{"compound": "ordered SrMgAuSi1.5Ge0.5", "space_group": "C2, monoclinic", "method": "PBEsol", "cell volume per atom [Å³/atom]": 20.3}
{"compound": "ordered Ba0.5Sr1.5MgP2", "space_group": "Cm, monoclinic", "method": "sX-LDA", "theoretical lowest direct bandgap [eV]": 1.543}
{"compound": "WNb2B6", "space_group": "R-3m, rhombohedral", "method": "PET-MAD-S 1.6 (machine-learned potential)", "formation energy per atom [eV/atom]": -0.55}
{"compound": "Li3UO4", "space_group": "I4/mmm", "system": "+2% uniaxial strain along [100]", "method": "PBEsol", "remark": "without LO-TO splitting", "highest-frequency Γ mode without LO–TO splitting [cm^-1]": 604}
{"compound": "YCaSb", "space_group": "P4/nmm, tetragonal", "method": "HSE12s", "theoretical E_gap [eV]": 0.00}
{"compound": "Zn3CaO4", "space_group": "R-3m, rhombohedral", "method": "PET-OMat-S (machine-learned potential)", "shear modulus (VRH average) [GPa]": 44.94, "aggregate Young's modulus Y (VRH) [GPa]": 122.1, "elastic stiffness c11 [GPa]": 229.8, "elastic stiffness c12 [GPa]": 121.2, "elastic stiffness c13 [GPa]": 87.43, "elastic stiffness c33 [GPa]": 243.0}
{"compound": "PdKRbBr4", "space_group": "Pmmm, orthorhombic", "method": "HSE06", "minimum optical phonon frequency ω_min at the Γ point (imaginary modes negative) [cm^-1]": 43.67}
{"compound": "Th3P4-type zirconium(IV) nitride", "system": "-0.5% biaxial strain in the (110) plane", "method": "PET-OMat-S (machine-learned potential)", "remark": "without LO-TO splitting", "highest-frequency Γ mode without LO–TO splitting [cm^-1]": 638}
{"compound": "PtCu2", "space_group": "Cmcm", "method": "EAM (force field)", "minimum optical phonon frequency ω_min at the Γ point (imaginary modes negative) [cm^-1]": 101.6}
{"compound": "BaS2 (barium disulfide)", "space_group": "Immm, orthorhombic", "system": "+2.4% biaxial strain in the (010) plane", "method": "PBEsol", "strain energy [meV/atom]": 6.389, "avg. in-plane stress (+ = tension) [GPa]": 1.421}
{"compound": "chalcopyrite zinc tin nitride", "space_group": "I-42d, tetragonal", "method": "PBEsol", "remark": "doubtful: the gap is so narrow that the bands may be crossed or inverted", "theoretical lowest direct bandgap [eV]": 0.018}
{"compound": "KRuO3", "space_group": "P4/mmm", "method": "SevenNet-0 (machine-learned potential)", "cell volume per atom [Å³/atom]": 12.2}
{"compound": "Pb2AlNaO6", "space_group": "R3, rhombohedral", "method": "HSE06", "formation energy per atom [eV/atom]": -1.47}
{"compound": "Ca4Ba3O7", "space_group": "Immm, orthorhombic", "method": "PBEsol", "remark": "without LO-TO splitting", "highest-frequency Γ mode without LO–TO splitting [cm^-1]": 496}
{"compound": "Pb3BaSe4", "space_group": "Cmmm, orthorhombic", "method": "BEEF-vdW", "remark": "without LO-TO splitting", "highest-frequency Γ mode without LO–TO splitting [cm^-1]": 145}
{"compound": "Mg2CoZn2Cu", "space_group": "C2/m", "method": "HISS", "longitudinal wave velocity of the polycrystalline aggregate [km/s]": 5.262, "isotropic aggregate V_S [km/s]": 2.880, "Debye temperature from elastic wave velocities [K]": 391.1}